monoclinic ZrO2 (space group P2_1/c), zirconium self-interstitial, charge +2, atom: Zr with 7 O at 2.06 to 2.28 Å, 4.3 Å from the defect
functional: r2SCAN ΔSCF
remark: such values missed their lab check, which had only other elements; less sure, as charge may have moved towards the hole
Zr 3d XPS chemical shift relative to the defect-free host: 0.16 eV
final-state term of the Zr 3d CLS (referenced to the defect-free bulk): -0.30 eV

ZrHfO4 (space group Pc), oxygen self-interstitial, polar orthorhombic phase, Hf and Zr in alternate (001) planes, charge 0, on the O site with 2 Zr at 2.04 to 2.16 Å and 1 Hf at 2.13 Å, atom: Zr with 8 O at 2.08 to 2.36 Å, 2.2 Å from the defect
functional: r2SCAN ΔSCF
remark: such values missed their lab check, which had only other elements
Zr 3d XPS chemical shift relative to the defect-free host: -0.04 eV
initial-state contribution to the Zr 3d core-level shift relative to the perfect crystal: -0.03 eV
final-state term of the Zr 3d CLS (referenced to the defect-free bulk): -0.01 eV

o-Hf0.5Zr0.5O2(100) on a-SiO2, Zr atom (bonded to 7 O at 2.00 to 2.33 Å; 3.0 Å from the defect's centre; 1.1 Å into the orthorhombic Hf0.5Zr0.5O2 from the interface) at interstitial H (charge +1; 1.4 Å into the amorphous SiO2 from the interface) in a stack
functional: r2SCAN ΔSCF on HSE06 geometries
remark: atoms' shifts narrowly missed their lab check; one small model of the interface; the alloy is an ordered stand-in
core-level Zr 3d binding-energy shift (relative to the mean line inside the orthorhombic Hf0.5Zr0.5O2 without the defect): 0.59 eV